r2SCAN+rVV10 predicts that a C atom (bonded to 3 C and Pt) of intact adsorbed Pt(MeCp)Me3 on pristine ruthenium (0001) substrate (surface coverage 0.99 nm⁻²) (remark: partly dissociated, with a bond stretched by over 18%; at best metastable, as a reacted form is lower) has a shortest bond length C-C of 1.43 Å, a longest bond length C-C of 1.49 Å, a bond length C-Pt of 2.35 Å and a height above the adsorbate-free surface's top heavy atom of 3.0 Å. r2SCAN+rVV10 gives a C atom (bonded to 2 C and O) of intact adsorbed acetylacetone (enol) on clean monoclinic HfO$_{2}$(001) surface (surface coverage 0.95 nm⁻²) (remark: the surface is metastable, as it has a lower form; at best metastable, as a reacted form is lower; a bond of the surface opens) a shortest bond length C-C of 1.34 Å, a longest bond length C-C of 1.49 Å, a bond length C-O of 1.36 Å and a height above the adsorbate-free surface's top heavy atom of 1.8 Å.